Formula, Space group, System, Method, Remark, top zone-centre optical mode [cm^-1]
La4Sc, R-3m, at 2 GPa, PET-MAD-S 1.6 (machine-learned potential), without LO-TO splitting, 141
intermetallic ScTiZr6Cu4, I4mm, -2.4% (001) biaxial strain, GGA-PBEsol, without LO-TO splitting, 265
Na2CdOTe, P4/mmm, -, GGA-PBEsol, without LO-TO splitting, 376
InB3P3As, P3m1, -, LDA, without LO-TO splitting, 786
HfNbSe3Te, P3m1, -, optB88-vdW, without LO-TO splitting, 266
Ga3BiSe4Te2, Cm, on the lattice of BiSb3Se4Te2, rVV10, without LO-TO splitting, 227
Sn2F3Br, Cmcm, fixed Sn2F3I cell, GGA-PBEsol, without LO-TO splitting, 403
zirconium titanium nickel silicide ZrTi2Ni3Si3, P3m1, "biaxially strained by +3% in the (0001) plane, cell otherwise fixed", GGA-PBEsol, without LO-TO splitting, 340
mercury indium gallium telluride HgInGaTe4, I-4, -, GGA-PBEsol, without LO-TO splitting, 211
α-krypton difluoride, -, at a pressure of 8 GPa, SevenNet-0+D3(BJ) (machine-learned potential), without LO-TO splitting, 487
AlB3N3As, Cm, -, PET-OMat-S (machine-learned potential), without LO-TO splitting, 1360
SrYAuSTe2, Cmcm, -, PET-OMAD-S+D3(BJ) (machine-learned potential), without LO-TO splitting, 251